DFT results

| formula | space group | case | functional | result | experiment |
|---|---|---|---|---|---|
| AlSbO4 | P-421m | (100) surface | r2SCAN | surface formation energy 1.5 J/m2 | - |
| V2Bi24O41 | #5 | - | HSE06 | calculated E_gap 2.9 eV | - |
| Zn2PSe2S | #12 | - | HSE06 | calculated minimum direct band gap 1.72 eV; density 3.86 g cm⁻³ | - |
| beta-OsP4 | - | - | r2SCAN | net magnetic moment μ 0.0 μB per atom | - |
| monoclinic WCdSr2O6 | - | - | r2SCAN | net magnetic moment μ 0.0 μB per atom | - |
| BiSBr | #164 | - | HSE06 | calculated E_gap 1.9 eV | BiSBr (Pnma): optical gap 1.96 eV (optical absorption) |
| AlMg15Te8Se8 | #8 | (11-1) surface | r2SCAN | surface formation energy 0.4 J/m2 | - |
| CuAlBPN4 | I-4 | - | r2SCAN+rVV10 | net magnetic moment μ 0.0 μB per atom | - |
| NaLi3O2 | Ia-3 | - | HSE06 | calculated E_gap 5.5 eV | - |
| As2O3 | #1 | - | r2SCAN | ΔH_f -1.3 eV atom⁻¹ | As4O6 (monoclinic, P21/c): formation enthalpy -1309.6 kJ/mol (298 K) |
| NiPd3S4 | P42/m | - | r2SCAN | net magnetic moment μ 0.0 μB per atom | - |
| CdLi4Ge2TeSe6 | #9 | - | the study of doping limits (r2SCAN, against HSE06's band edges) | p-type doping limit relative to the valence band maximum 0.97 eV; E_CBM − E_pin for n-type doping 0.99 eV; lesser of the p-type doping limit above E_V and the n-type doping limit below E_C 0.97 eV | - |
| DyRbS2 | #166 | - | r2SCAN+rVV10 | ΔH_f -2.2 eV atom⁻¹ | - |
| cobalt blue (Al2CoO4) | - | - | r2SCANh | largest local moment 2.48 Bohr magnetons; J_s 0.00 T; min(E_non-FM) − E_FM -13 meV per magnetic atom | ordered moment 1.9 μB (spinel, for Co, collinear, along [001]) |
| Pd3Cs2Se4 | #69 | neutral Se vacancy (V_Se) | r2SCAN | net magnetic moment of the vacancy supercell relative to the pristine supercell 0.00 Bohr magnetons | - |
| D022 Ni3Ta | - | (111) surface, non-spin-polarized | r2SCAN | E_vac − E_F 4.5 eV | - |